optB88-vdW//r2SCAN+rVV10 gives the reaction Mo(PhEt)2 → C16H19Mo* + H* (by C-H scission; Mo(PhEt)2 = bis(ethylbenzene)molybdenum) at a full inhibitor layer of pyridine (bound by pyridine → C5H4N* + ½ H2; 4.7 per nm²), less one molecule per cell, on W(110) (clean surface) (supercell area of 1.48 nm²) (remark: not checked against measurements; a higher saddle may lie on the way; a spectator ligand has slipped on or left its metal; a structure isn't fully relaxed; other bonds change too; the inhibitors move aside, over an unknown barrier) an apparent activation energy relative to the separated reactants of 0.08 eV and a TS energy on the inhibited surface relative to that on the uninhibited surface, each at its best site of 2.96 eV.
transition-state theory on rev-vdW-DF2//r2SCAN+rVV10 gives H2 adsorbed on a full inhibitor layer of dichlorodimethylsilane (bound by SiMe2Cl2 + H* → SiC2H6Cl* + HCl; 2.8 per nm²) on amorphous SiO₂ surface with an OH density of 4.1 nm⁻² (surface cell area 1.45 nm², p = 10 Pa) (remark: r2SCAN+rVV10 missed its lab check on layers' densities and losses; one patch of a glass that a learned potential made; the slab has a lower form) a log10 of the equilibrium site occupancy (fraction of sites) by the intact molecule at 250 °C, neglecting reactions of -7.6.
transition-state theory on optB88-vdW//r2SCAN+rVV10 gives the reaction Ru(chd)(CO)3 → Ru(chd)(CO)2* + CO* (Ru(chd)(CO)3 = tricarbonyl(1,3-cyclohexadiene)ruthenium) at a full inhibitor layer of aniline (bound by aniline → C6H6N* + ½ H2; 4.5 per nm²) on clean TiN(100) (surface cell area 1.78 nm², p = 10 Pa) (remark: not checked against measurements; from a constrained structure, not a true saddle; with estimated vibrations) an Arrhenius activation energy for reaction from the adsorbed state (250 °C) of 4.52 eV, a log10 of the surface reaction rate constant relative to the adsorbed state, k in s⁻¹, T = 250 °C of -32.2 and a log10 of the reactive uptake coefficient at 250 °C of -45.3.
transition-state theory on optB88-vdW//r2SCAN+rVV10 predicts that the reaction O-H* + Si2H6 → O-SiH2(SiH3)* + H2 on amorphous HfO₂ surface with an OH density of 6.7 nm⁻² (surface cell area 1.19 nm², p = 10 Pa) (remark: r2SCAN+rVV10 missed its lab check on sticking probabilities; one patch of a glass that a learned potential made) has an Arrhenius activation energy for reaction from the adsorbed state (250 °C) of 0.72 eV, a log10 of the surface reaction rate constant relative to the adsorbed state, k in s⁻¹, T = 250 °C of 3.8, a log10 of the backward rate constant (s⁻¹) at 250 °C of 2.6 and a log10 of the reactive uptake coefficient at 250 °C of -5.9.
rev-vdW-DF2//r2SCAN+rVV10 gives the reaction Hf(MeCp)2Me(OMe) → C14H19HfO* + H* (by C-H scission; Hf(MeCp)2Me(OMe) = methoxo(methyl)bis(methylcyclopentadienyl)hafnium) on Ru(0001) with 1 ML of H in fcc hollow sites (supercell area of 1.01 nm²) (remark: r2SCAN+rVV10 missed its lab check on barriers) an apparent activation energy relative to the separated reactants of 0.84 eV.
transition-state theory on rev-vdW-DF2//r2SCAN+rVV10 gives the reaction [C6H5N]H* + Cu(hfac)2 → [C6H5N]Cu(hfac)* + Hhfac (Cu(hfac)2 = bis(hexafluoroacetylacetonato)copper) at a full inhibitor layer of aniline (bound by aniline → C6H6N* + ½ H2; 5.4 per nm²) on Cu(111) (clean surface) (surface cell area 1.48 nm², p = 10 Pa) (remark: not checked against measurements; a lower path may exist; crowded by its periodic images; from a constrained structure, not a true saddle; the final products' energy is unknown; with estimated vibrations) a common logarithm of the net per-site reaction rate in s⁻¹ at 150 °C, competition from other reactions ignored of -62.7, a common logarithm of the net per-site reaction rate in s⁻¹ at 250 °C, competition from other reactions ignored of -50.9 and a common logarithm of the net per-site reaction rate in s⁻¹ at 350 °C, competition from other reactions ignored of -42.9.